{"formula": "Cs3CuGe4", "sg": "Pmmn", "xc": "DFT (LDA)", "average volume per atom [Å³/atom]": 31.9}